DFT results

Formula  Symmetry  Case  Method  Remark  Result  lab value
cubic CuLiS$_8$Ti$_4$  No. 216  -  PET-OMat-S (machine-learned potential)  -  bulk modulus B$_0$ 75 GPa  -
orthorhombic ordered WS$_{0.5}$Se$_{1.5}$  No. 31  neutral Se vacancy ($\mathrm{V_{Se}}$) (site 2 of 3), 24-atom cell  HSE06  -  calculated widest band gap in the vicinity of the Fermi level 1.098 eV; calculated E$_{LUMO}$ − E$_{HOMO}$ 1.098 eV  -
rhombohedral AlCuO$_6$Ti$_2$  No. 146  neutral Al vacancy ($\mathrm{V_{Al}}$), 40-atom cell  PBEsol  -  net μ$_{spin}$ per cell 3 μB; largest atomic spin magnetic moment 0.511 μB  -
rhombohedral CdCl$_{12}$GeHf$_2$  No. 166  -  rev-vdW-DF2  -  mean atomic volume 34.7 Å³/atom  -
tetragonal Bi$_2$O$_2$Se  No. 139  (101)-oriented surface, 3.7 Å film  PBE  -  average nearest-neighbor distance 2.297 angstrom; separation of the film's two opposite outermost atomic planes 1.989 angstrom; separation of the closest pair of atoms 2.130 angstrom  -
SnSiGe2  P1  neutral Ge-on-Si antisite (site 1 of 3), 24-atom cell, from the pure elements  PET-OMat-S (machine-learned potential)  -  defect formation enthalpy ΔH$_f$ -0.07 eV  -
orthorhombic CdPb$_3$Rh$_2$  No. 42  (110)-oriented surface, 5.0 Å film  MACE-MPA-0 (machine-learned potential)  -  surface energy per unit area 0.59 J/m2  -
NaCl-type CSc  -  (001)-oriented surface, 13.9 Å film  PBEsol  -  surface energy per unit area 1.48 J/m2  -
monoclinic Ni$_3$Sn$_4$  No. 12  (110)-oriented surface, 3.8 Å film  LDA  -  WF 4.63 eV  -
monoclinic GeN$_8$Si$_3$Sn$_2$  No. 5  Al at the Si position ($\mathrm{Al_{Si}}$) (site 1 of 2), 1 in 6  PBE  -  net μ$_{spin}$ per cell 0.999 μB; largest atomic spin magnetic moment 0.150 μB  -
trigonal Cu$_2$InO$_4$Sc  No. 164  neutral In vacancy ($\mathrm{V_{In}}$), 32-atom cell, from the pure elements  MACE-MPA-0 (machine-learned potential)  -  defect formation enthalpy ΔH$_f$ 5.20 eV  -
Pd  -  (001) slab, about 10 Å thick, with Cu for the outermost Pd  PBE  -  WF 4.50 eV  -
trigonal Ga$_4$SSe$_2$Te  No. 156  neutral S interstitial ($\mathrm{S_{i}}$), 32-atom cell  PBEsol+D3(BJ)  -  calculated widest band gap in the vicinity of the Fermi level 0.488 eV; calculated E$_{LUMO}$ − E$_{HOMO}$ 0.488 eV  -
Sr2ZrTiO6  I4/m  (100) surface, 11.2 Å film  PBEsol  -  surface energy per unit area 1.10 J/m2  -
L12 FeNi$_3$  No. 221  (111)-oriented surface, 8.1 Å film  LDA  doubtful: it includes the strain energy of another functional's geometry  surface energy per unit area 2.93 J/m2  -
SiC  P3m1  (11-20) surface, 4.6 Å film  PBE  -  surface energy per unit area 2.47 J/m2  SiC (hexagonal, P63mc): mean surface energy 3 J/m²